DFT results

At the r2SCAN level, the (112) surface of Ti6Ga2N (P4/mmm) shows a vacuum work function of 4.37 eV. At the r2SCAN+rVV10 level, CaLa2Sb2 (I4/mmm) shows an elastic shear modulus of 29 GPa and a Young's modulus of 73 GPa. According to linear response in r2SCAN, Zr5Si3N (P6_3/mcm) has a λe-ph of 0.45. At the r2SCAN level, Bi2SiO5 (Cmc21) shows a phononic thermal conductivity κph parallel to the crystallographic a axis at 300 K from the BTE at the r2SCAN level of 1.06 W m⁻¹ K⁻¹, a κph(300 K) parallel to b from the Peierls–Boltzmann equation at the r²SCAN level of 1.71 W m⁻¹ K⁻¹, a κph ∥ c (300 K, BTE, r2SCAN) of 3.22 W m⁻¹ K⁻¹, a Λ50 at 300 K (phonon BTE, r2SCAN) of 4.3 nm, a r2SCAN-BTE orientationally averaged lattice thermal conductivity at 300 K in the isotopically pure limit of 2.01 W m⁻¹ K⁻¹ and a 4ph scattering rate Γ_4ph normalised by the total rate for heat-carrying modes at 300 K (BTE with r2SCAN force constants) of 19.0 %. According to r2SCAN, a (10-10)-oriented surface of Zr4InC3 (P6_3/mmc) has a vacuum work function of 3.56 eV. At the strained cells' levels (r2SCAN, without spin-orbit coupling) level, CuSe3Br (Pmna) shows a deformation potential E_def of the valence band of 1.3 eV. According to r2SCAN, TiP2 (titanium diphosphide) (Pnma) has a smallest principal value of the phonon-limited resistivity tensor at 300 K of 35.02 μΩ·cm. At the HSE06 level, Cs2RuO4 (cesium ruthenate) (Pnma) shows a theoretical Eg (direct) of 2.68 eV. At the Boltzmann equation in r2SCAN level, SrGa2O4 (strontium gallate) (Pnma) shows an off-diagonal fraction κOD/κL at 600 K (BTE, r2SCAN) of 30.27 %, a κph anisotropy ratio (max/min, 600 K, r2SCAN-BTE) of 1.72, a smallest eigenvalue of the κL tensor at 600 K (r2SCAN-BTE) of 2.23 W m⁻¹ K⁻¹, an average frequency-normalised phonon linewidth at 600 K (Boltzmann transport, r2SCAN) of 6.17 % and a mean phonon thermal conductivity at 600 K calculated with the r2SCAN functional of 2.87 W m⁻¹ K⁻¹. At the r2SCAN level, Bi3AsTe6 (R3m) shows an elastic shear modulus of 14 GPa and a Young's modulus of 34 GPa. According to HSE06, YSbSe3 (Pnma) has a theoretical Eg (direct) of 1.47 eV. According to r2SCAN, CsGdSiS4 (P2_12_12_1) (remark: with a line 94% as strong at 542 cm⁻¹) has a wavenumber of the strongest IR band of 498 cm^-1.